formula  symmetry  method  remark  E$_f$ [eV/atom]
IrGa$_6$TeSe  #190  r²SCAN  -  -0.13
1T-PdSe$_2$  #164  TM  -  -0.27
InB$_3$N$_2$P$_2$  #6  GGA-PBEsol  -  -0.20
BiLa$_5$Se$_4$  #87  PET-OMat-S (machine-learned potential)  -  -1.77
Bi$_4$Pb$_4$Se$_5$Te$_5$  #6  LDA  doubtful: it includes the strain energy of another functional's geometry  -0.32
Si$_3$Bi$_4$  #215  r²SCAN  -  0.31
VMoSeTe$_3$  #156  r2SCAN+rVV10  doubtful: it includes the strain energy of another functional's geometry  -0.45
AlLaS$_3$  #167  PBEsol+D3  -  -1.79